According to optB86b-vdW on r²SCAN geometries, dissolved Hf in RuSi in Pm-3m (rich limits set by the pure elements or spontaneous vacancies, ignoring other compounds) (remark: the same calculation in r2SCAN missed its lab check) has a Q (V_Si mechanism, equilibrium, Ru-rich, from the most stable site) of 3.49 eV and a Q (V_Si mechanism, equilibrium, Si-rich, from the most stable site) of 4.09 eV.
At the optB86b-vdW on r²SCAN geometries level, La impurity in cubic NiSi2 in Fm-3m, #225 (rich limits from the elemental reference phases or the onset of spontaneous vacancy formation, neglecting secondary compound phases) (remark: the same calculation in r2SCAN missed its lab check; this route is in doubt) shows a Q (V_Si mechanism, equilibrium, Ni-rich, from the most stable site) of -0.88 eV and a Q (V_Si mechanism, equilibrium, Si-rich, from the most stable site) of -0.39 eV.
According to RPBE on r²SCAN geometries, dissolved Bi in TiSi2 in Cmcm (rich limits set by the pure elements or spontaneous vacancies, ignoring other compounds) (remark: the same calculation in r2SCAN missed its lab check) has a Q (V_Si mechanism, equilibrium, Ti-rich, from the most stable site) of 0.26 eV and a Q (V_Si mechanism, equilibrium, Si-rich, from the most stable site) of 0.95 eV.